{"compound": "In2GeSiO7", "space_group": "Cm, #8", "system": "Cl_O defect (site 1 of 5), 1/21 substitution", "method": "r²SCAN", "lattice parameter along the a axis [angstrom]": 6.813, "lattice constant b [angstrom]": 8.893, "cell length c [angstrom]": 4.873, "⟨dNN⟩ at the dopant site [angstrom]": 2.202, "relative variation of the volume per atom [%]": 4.783}
{"compound": "ordered Mg0.5Zn0.5Se(11-20) surface", "space_group": "P3m1, #156", "system": "6.1 Å thick layer", "method": "PBE+D4", "EA [eV]": 3.48}
{"compound": "zinc-blende AlAs", "space_group": "F-43m", "method": "PBE+D3(BJ)", "calculated band gap Eg [eV]": 1.53, "expt.": "band gap 2.23 eV (zincblende, 0 K)"}
{"compound": "1T-VS2", "space_group": "P-3m1, #164", "system": "sheet, layer count 1", "method": "r2SCAN+D3(BJ)", "WF [eV]": 5.57}
{"compound": "Fe2CoPt(001) surface", "space_group": "Cmcm, #63", "system": "6.1 Å thick layer", "method": "WC", "WF [eV]": 4.75}
{"compound": "Zr2Ta5C7", "space_group": "P-1, #2", "system": "neutral V_C defect (site 1 of 4), 28-atom host supercell", "method": "PBE", "near-Fermi-level density of states (DOS, window half-width ≈ 0.4 eV) [states/eV per atom]": 0.294}
{"compound": "ordered NiSi0.5Ge0.5", "space_group": "Pmc21, #26", "method": "r²SCAN", "remark": "doubtful: it includes the strain energy of another functional's geometry", "ΔHf [eV per atom]": -0.35}
{"compound": "ordered W0.5Mo0.5(010) surface", "space_group": "Pmm2, #25", "system": "20.0 Å thick layer", "method": "PBEsol", "surface energy [J m⁻²]": 3.33}
{"compound": "CrFeCoSi", "space_group": "F-43m, #216", "system": "neutral V_Cr defect, 32-atom host supercell", "method": "PW91", "remark": "doubtful", "near-Fermi-level density of states (DOS, window half-width ≈ 0.4 eV) [states/eV per atom]": 0.878, "electron spin polarization in an energy window around EF [%]": -3.65, "total magnetic moment per cell [μB]": 21.87, "maximum local spin moment [μB]": 2.489}
{"compound": "Co9S8", "space_group": "I4/mmm, #139", "system": "Ga_Co defect (6-fold site), 1/18 substitution", "method": "r²SCAN", "near-Fermi-level density of states (DOS, window half-width ≈ 0.4 eV) [states/eV per atom]": 0.541}
{"compound": "L21 Ni2MnIn(110) surface", "system": "4.2 Å thick layer", "method": "RPBE", "WF [eV]": 4.07}
{"compound": "ilmenite-type ZnSnO3", "space_group": "R-3, #148", "system": "Cu_Zn defect, doped with 25% copper", "method": "PBE", "total magnetic moment per cell [μB]": 1.001, "maximum local spin moment [μB]": 0.621}
{"compound": "cassiterite (SnO2)", "system": "(100) face, 9.6 Å thick layer", "method": "PBE+D3(BJ)", "remark": "doubtful: it includes the strain energy of another functional's geometry", "surface energy [J m⁻²]": 1.42}
{"compound": "rhombohedral BiAlO3", "method": "PBEsol", "cell volume per atom [Å3/atom]": 11.0}
{"compound": "orthorhombic GeS", "system": "sheet, layer count 1", "method": "rev-vdW-DF2", "average nearest-neighbour interatomic distance [angstrom]": 2.417, "geometric thickness (center to center of the outermost atoms) [angstrom]": 2.579, "lattice parameter along the a axis [angstrom]": 3.671, "lattice constant b [angstrom]": 4.351}
{"compound": "CdZnS2", "system": "(11-20) film, about 8 Å thick (on the ordered crystal's own axes), with Te for the outermost S", "method": "PBEsol", "average nearest-neighbour interatomic distance [angstrom]": 2.372, "geometric thickness (center to center of the outermost atoms) [angstrom]": 7.416, "nearest-neighbour distance from a substitution site to the rest of the slab [angstrom]": 2.559}
{"compound": "CuInSe2", "space_group": "R3m", "method": "PBE", "ΔHf [eV per atom]": -0.39, "expt.": "CuInSe2 (I-42d): formation enthalpy -200 kJ/mol"}
{"compound": "Pd4Se3O", "space_group": "I-42m, #121", "method": "PBEsol", "ΔE_mix vs. P42/mmc PdO and P42/mmc PdSe [meV per atom]": 77.26}
{"compound": "ordered Ta0.5Nb0.5C", "space_group": "P1, #1", "system": "Mo_Nb defect (site 2 of 3), 1/6 substitution", "method": "revPBE", "near-Fermi-level density of states (DOS, window half-width ≈ 0.4 eV) [states/eV per atom]": 0.332}
{"compound": "face-centered cubic Zr(001) surface", "system": "4.5 Å thick layer", "method": "MS2", "near-Fermi-level density of states (DOS, window half-width ≈ 0.2 eV) [states/eV per atom]": 1.448}
{"compound": "Ag3CuNi2Sn2", "space_group": "Amm2, #38", "system": "neutral V_Cu defect, 32-atom host supercell", "method": "r²SCAN", "near-Fermi-level density of states (DOS, window half-width ≈ 0.4 eV) [states/eV per atom]": 0.476}
{"compound": "AgAl(11-20) surface", "space_group": "P-6m2, #187", "system": "5.9 Å thick layer", "method": "PBE", "remark": "doubtful", "near-Fermi-level density of states (DOS, window half-width ≈ 0.2 eV) [states/eV per atom]": 0.316}
{"compound": "LiMnO2", "space_group": "Fddd, #70", "system": "neutral H_i defect, 32-atom host supercell", "method": "PBEsol", "largest host-atom relaxation distance [angstrom]": 0.390}
{"compound": "SnSi2", "space_group": "Imm2, #44", "method": "r²SCAN", "calculated smallest valence-to-conduction band gap at the same k-point [eV]": 0.852}
{"compound": "SbVTe4", "space_group": "Pmn21", "system": "(100) surface, 7.2 Å film", "method": "PBEsol", "near-Fermi-level density of states (DOS, window half-width ≈ 0.2 eV) [states/eV per atom]": 0.598}
{"compound": "InAl2PAs2", "space_group": "Cm", "method": "PBEsol", "bulk modulus B [GPa]": 71}
{"compound": "ordered Na2Se0.5S2.5", "space_group": "Cm, #8", "method": "r2SCAN+rVV10", "cell volume per atom [Å3/atom]": 21.0}
{"compound": "ordered Si0.5Ge0.25Sn0.25", "space_group": "P3m1, #156", "method": "PBE", "remark": "doubtful: the average over energy may be far from the value at the Fermi level itself, and can even change the other way", "near-Fermi-level density of states (DOS, window half-width ≈ 0.4 eV) [states/eV per atom]": 0.135}
{"compound": "RbLaCl4(11-20) surface", "space_group": "R-3m, #166", "system": "5.1 Å thick layer", "method": "PBE0@PBE", "remark": "doubtful", "calculated smallest valence-to-conduction band gap at the same k-point [eV]": 8.766}
{"compound": "Al2Se3", "space_group": "Cc, #9", "system": "neutral V_Se defect (site 3 of 3), 30-atom cell, Se-rich growth conditions", "method": "PET-OMat-S (machine-learned potential)", "formation energy E_f [eV]": 2.30}
{"compound": "Cd2Zn2Te3Se", "space_group": "Fmm2, #42", "method": "PBE", "calculated density [g/cm3]": 5.451, "average nearest-neighbour interatomic distance [angstrom]": 2.633, "lattice parameter along the a axis [angstrom]": 8.846, "lattice constant b [angstrom]": 8.888, "cell length c [angstrom]": 12.67, "mean bond length at the Te site for 4-fold coordination [angstrom]": 2.766}
{"compound": "PbSn4SeTe4(110) surface", "space_group": "I4mm, #107", "system": "6.4 Å thick layer", "method": "PBE", "calculated smallest valence-to-conduction band gap at the same k-point [eV]": 0.576}